compound, space group, system, functional, remark, result
orthorhombic CaVO₃, "Cmcm, no. 63", -, PBEsol+SOC, -, maximum local spin moment 0.989 μ_B; largest absolute orbital contribution to an atom's magnetic moment 0.023 μ_B
rhombohedral CrCu₃Te₃Se, "R3m, no. 160", -, r2SCAN meta-GGA, -, "DOS within ~0.4 eV of EF 0.477 states/eV per atom; DOS spin polarization near EF 30.43 %; highest Gamma-point phonon wavenumber of the calculated cell 298.4 1/cm; maximum local spin moment 2.302 μ_B; E_mix (ref. CrCu₃Se₄ and CrCu₃Te₄, both P4̄3m) 2.001 meV/atom"
cubic NbW, "Fd3̄m, no. 227", uniaxially strained by -3% along [001], rSCAN, -, theoretical band gap 0.00 eV
orthorhombic Rb₂PdOSe, "Imm2, no. 44", +3.6% shear deformation between [010] and [001], r2SCAN meta-GGA, -, theoretical smallest direct gap 1.681 eV
tetragonal Li₃PS₄, "I4̄2m, no. 121", -, r2SCAN meta-GGA, -, theoretical band gap 3.27 eV
trigonal ZrTaSnS₆, "P3m1, no. 156", in the unit cell of ZrTaSnSe₆, rev-vdW-DF2, -, DOS within ~0.2 eV of EF 0.329 states/eV per atom
hexagonal LaPt₂Ag₃, "P6/mmm, no. 191", -, BLYP, -, DOS within ~0.2 eV of EF 0.293 states/eV per atom
rhombohedral Sb₄Al₄NAs₇, "R3m, no. 160", -, N12, -, DOS within ~0.4 eV of EF 0.335 states/eV per atom
rhombohedral HfS₂, "R3̄m, no. 166", external pressure of 1 GPa, DFT-LDA, -, mean atomic volume 20.8 Å³ per atom
CrPt2Pd, P4/mmm, -, DFT (PBEsol), -, DOS within ~0.4 eV of EF 1.125 states/eV per atom; DOS spin polarization near EF 56.79 %; highest Gamma-point phonon wavenumber of the calculated cell 246.4 1/cm; maximum local spin moment 2.682 μ_B
orthorhombic Cu₂SiSe₃, "Imm2, no. 44", -, PET-OMat-S (machine-learned potential), without LO-TO splitting, highest phonon wavenumber at q = 0 (without LO–TO splitting) 406 1/cm
hexagonal TiS₂, "P6₃mc, no. 186", +2.4% isotropic strain within the (0001) plane, OFR2, -, theoretical smallest direct gap 0.533 eV